Simulation summary

non-crystalline tin zinc magnesium oxide (Sn0.57Zn0.27Mg0.16O1.57) was studied in r2SCAN+rVV10 (remark: a learned potential made the glass; this method failed its lab check; its conductivities tend to be low), where its Allen-Feldman thermal conductivity at 300 K equals 0.810 W/m·K and its thermal diffusivity coefficient at 300 K equals 0.319 mm²/s.

non-crystalline S-Sb (27 at.% Sb, balance S) was studied in r2SCAN+rVV10 (remark: a learned potential made the glass; this method failed its lab check; its conductivities tend to be low), where its Allen-Feldman thermal conductivity at 300 K equals 0.172 W/m·K and its thermal diffusivity coefficient at 300 K equals 0.124 mm²/s.

non-crystalline gallium zinc magnesium oxide (Ga0.63Zn0.32Mg0.05O1.315) was studied in r2SCAN+rVV10 (remark: a learned potential made the glass; this method failed its lab check; its conductivities tend to be low), where its Allen-Feldman thermal conductivity at 300 K equals 0.822 W/m·K and its thermal diffusivity coefficient at 300 K equals 0.319 mm²/s.

Within r2SCAN+rVV10, amorphous Si88Al12 oxide (remark: a learned potential made the glass; the cells have voids; this method failed its lab check; its conductivities tend to be low) is found to have an Allen-Feldman thermal conductivity at 300 K of 0.939 W/m·K and a thermal diffusivity coefficient at 300 K of 0.551 mm²/s.

non-crystalline SiAlON (28.9 at.% Si, 5.9 at.% Al, 61.9 at.% O and 3.3 at.% N) was studied in r2SCAN+rVV10 (remark: a learned potential made the glass; this method failed its lab check; its conductivities tend to be low), where its Allen-Feldman thermal conductivity at 300 K equals 0.963 W/m·K and its thermal diffusivity coefficient at 300 K equals 0.537 mm²/s.

Within r2SCAN+rVV10, non-crystalline silicon boron phosphorus oxide (Si0.44B0.37P0.19O1.91) (remark: a learned potential made the glass; this method failed its lab check; its conductivities tend to be low) is found to have an Allen-Feldman thermal conductivity at 300 K of 0.685 W/m·K and a thermal diffusivity coefficient at 300 K of 0.418 mm²/s.

non-crystalline aluminum hafnium lanthanum oxide (Al0.4Hf0.38La0.22O1.69) was studied in r2SCAN+rVV10 (remark: a learned potential made the glass; this method failed its lab check; its conductivities tend to be low), where its Allen-Feldman thermal conductivity at 300 K equals 0.801 W/m·K and its thermal diffusivity coefficient at 300 K equals 0.335 mm²/s.

Within r2SCAN+rVV10, non-crystalline hafnium strontium lanthanum oxide (Hf0.51Sr0.34La0.15O1.585) (remark: a learned potential made the glass; this method failed its lab check; its conductivities tend to be low) is found to have an Allen-Feldman thermal conductivity at 300 K of 0.677 W/m·K and a thermal diffusivity coefficient at 300 K of 0.310 mm²/s.

Within r2SCAN+rVV10, non-crystalline Se-S-Ge-P (31 at.% S, 23 at.% Ge and 7 at.% P, balance Se) (remark: a learned potential made the glass; this method failed its lab check; its conductivities tend to be low) is found to have an Allen-Feldman thermal conductivity at 300 K of 0.144 W/m·K and a thermal diffusivity coefficient at 300 K of 0.111 mm²/s.

Within r2SCAN+rVV10, non-crystalline Si0.318C0.565N0.118:H (15 at.% H, 2.221 g/cm3) (remark: a learned potential made the glass; this method failed its lab check; its conductivities tend to be low) is found to have an Allen-Feldman thermal conductivity at 300 K of 0.949 W/m·K and a thermal diffusivity coefficient at 300 K of 0.523 mm²/s.

Within r2SCAN+rVV10, non-crystalline aluminum hafnium silicon oxide (Al0.55Hf0.35Si0.1O1.725) (remark: a learned potential made the glass; this method failed its lab check; its conductivities tend to be low) is found to have an Allen-Feldman thermal conductivity at 300 K of 0.932 W/m·K and a thermal diffusivity coefficient at 300 K of 0.375 mm²/s.

Within r2SCAN+rVV10, non-crystalline Si-Te-Sn (39 at.% Te and 15 at.% Sn, balance Si) (remark: a learned potential made the glass; this method failed its lab check; its conductivities tend to be low) is found to have an Allen-Feldman thermal conductivity at 300 K of 0.160 W/m·K and a thermal diffusivity coefficient at 300 K of 0.126 mm²/s.

Within r2SCAN+rVV10, amorphous La50Lu50 oxynitride with 13% N (remark: a learned potential made the glass; this method failed its lab check; its conductivities tend to be low) is found to have an Allen-Feldman thermal conductivity at 300 K of 0.708 W/m·K and a thermal diffusivity coefficient at 300 K of 0.331 mm²/s.

non-crystalline bismuth lead barium oxide (Bi0.43Pb0.37Ba0.2O1.215) was studied in r2SCAN+rVV10 (remark: a learned potential made the glass; this method failed its lab check; its conductivities tend to be low), where its Allen-Feldman thermal conductivity at 300 K equals 0.341 W/m·K and its thermal diffusivity coefficient at 300 K equals 0.203 mm²/s.

bismuth tantalum zirconium oxide glass (Ta/(Bi+Ta+Zr) = 0.37, Zr/(Bi+Ta+Zr) = 0.24) was studied in r2SCAN+rVV10 (remark: a learned potential made the glass; this method failed its lab check; its conductivities tend to be low), where its Allen-Feldman thermal conductivity at 300 K equals 0.660 W/m·K and its thermal diffusivity coefficient at 300 K equals 0.295 mm²/s.

Within r2SCAN+rVV10, non-crystalline Te-Ge-Sb-As (31 at.% Ge, 23 at.% Sb and 8 at.% As, balance Te) (remark: a learned potential made the glass; this method failed its lab check; its conductivities tend to be low) is found to have an Allen-Feldman thermal conductivity at 300 K of 0.159 W/m·K and a thermal diffusivity coefficient at 300 K of 0.123 mm²/s.

amorphous Zn64Al31In5 oxide was studied in r2SCAN+rVV10 (remark: a learned potential made the glass; this method failed its lab check; its conductivities tend to be low), where its Allen-Feldman thermal conductivity at 300 K equals 0.746 W/m·K and its thermal diffusivity coefficient at 300 K equals 0.292 mm²/s.

amorphous Pb46W40Te14 oxide was studied in r2SCAN+rVV10 (remark: a learned potential made the glass; the cells have voids; this method failed its lab check; its conductivities tend to be low), where its Allen-Feldman thermal conductivity at 300 K equals 0.373 W/m·K and its thermal diffusivity coefficient at 300 K equals 0.198 mm²/s.

Within r2SCAN+rVV10, non-crystalline hafnium titanium aluminum oxide (Hf0.76Ti0.13Al0.11O1.945) (remark: a learned potential made the glass; this method failed its lab check; its conductivities tend to be low) is found to have an Allen-Feldman thermal conductivity at 300 K of 0.865 W/m·K and a thermal diffusivity coefficient at 300 K of 0.337 mm²/s.

non-crystalline S-Te-Ge-P (37 at.% Te, 13 at.% Ge and 10 at.% P, balance S) was studied in r2SCAN+rVV10 (remark: a learned potential made the glass; the alloy has partly unmixed; this method failed its lab check; its conductivities tend to be low), where its Allen-Feldman thermal conductivity at 300 K equals 0.141 W/m·K and its thermal diffusivity coefficient at 300 K equals 0.114 mm²/s.

amorphous Sb31Se69 was studied in r2SCAN+rVV10 (remark: a learned potential made the glass; this method failed its lab check; its conductivities tend to be low), where its Allen-Feldman thermal conductivity at 300 K equals 0.159 W/m·K and its thermal diffusivity coefficient at 300 K equals 0.120 mm²/s.

non-crystalline lanthanum hafnium zirconium oxide (La0.48Hf0.44Zr0.08O1.76) was studied in r2SCAN+rVV10 (remark: a learned potential made the glass; this method failed its lab check; its conductivities tend to be low), where its Allen-Feldman thermal conductivity at 300 K equals 0.765 W/m·K and its thermal diffusivity coefficient at 300 K equals 0.334 mm²/s.

Within r2SCAN+rVV10, non-crystalline hafnium strontium oxide (Hf0.58Sr0.42O1.58) (remark: a learned potential made the glass; this method failed its lab check; its conductivities tend to be low) is found to have an Allen-Feldman thermal conductivity at 300 K of 0.665 W/m·K and a thermal diffusivity coefficient at 300 K of 0.300 mm²/s.

Within r2SCAN+rVV10, non-crystalline Ge-S-Sb-Se (23 at.% S, 21 at.% Sb and 12 at.% Se, balance Ge) (remark: a learned potential made the glass; this method failed its lab check; its conductivities tend to be low) is found to have an Allen-Feldman thermal conductivity at 300 K of 0.204 W/m·K and a thermal diffusivity coefficient at 300 K of 0.137 mm²/s.